Calculated properties

Crystal  Space group  Case  Method  Remark  IP [eV]
ordered Sn0.5Ge0.5O2  C2/m, no. 12  (0 0 1)-oriented surface, 7.4 Å thick layer  DFT-LDA  -  8.35
ClO2SbSr  P21/m, no. 11  (0 1 0)-oriented surface, 6.2 Å thick layer  HSEsol  -  6.00
magnesium beryllium phosphide MgBe2P2  P-3m1, no. 164  (11-20)-oriented surface, 9.1 Å thick layer  WC  -  4.99
Cd3STe2  P3m1, no. 156  (11-20)-oriented surface, 11.1 Å thick layer  MGGAC  -  6.01
ordered In0.5Ga0.5F3  R-3, no. 148  (11-20)-oriented surface, 12.9 Å thick layer  DFT (PBEsol)  -  9.73
ordered Hf0.75Ti0.25S0.5Se1.5  C2/m, no. 12  nanosheet, 2 layers thick  rVV10  -  5.63
calcium lead bromide Ca2PbBr6  P-31m, no. 162  (10-10)-oriented surface, 6.3 Å thick layer  r2SCAN meta-GGA  -  6.46
rubidium silver tantalum sulfide Rb2AgTaS4  Fddd, no. 70  (0 1 0)-oriented surface, 16.9 Å thick layer  HSEsol  -  5.49
Pb2SSe2Sn  P-3m1, no. 164  (11-20)-oriented surface, 4.2 Å thick layer  HSE06 hybrid DFT  -  4.96
YSbS3  P21/m  (010) surface, 10.1 Å film  vdW-DF3-opt1  -  5.21
ordered Sn0.5Ge0.5Te  Pmc21, no. 26  nanosheet, 1L nanosheet  MGGAC  doubtful  4.37
AlGeO3  P-31m, no. 162  (10-10)-oriented surface, 4.2 Å thick layer  DFT (PBEsol)  -  6.60
beryllium zinc sulfide BeZn2S3  Imm2, no. 44  (0 1 0)-oriented surface, 16.5 Å thick layer  r2SCAN meta-GGA  -  6.25
copper germanium sulfide  Imm2, no. 44  (0 1 0)-oriented surface, 11.0 Å thick layer  HSE06 hybrid DFT  -  5.29
cesium dibromoiodide  R-3m, no. 166  (10-10)-oriented surface, 11.1 Å thick layer  HSE12  -  6.84
Br2OY2  C2/m, no. 12  nanosheet, 1L nanosheet  HSE06+D3(BJ)  doubtful: this k-mesh is coarse for a metal  4.43